TaCl5 on the aminated (001) surface of monoclinic HfO2, carrying 3.8 bridging NH2 and 3.8 bridging OH groups per nm², molecular adsorbate, areal density 0.95 nm⁻² by r2SCAN+rVV10 (remark: not checked against measurements; partly dissociated, with a bond stretched by over 18%; the surface is metastable, as it has a lower form) => E_ad (negative values indicate attraction to the surface) -1.97 eV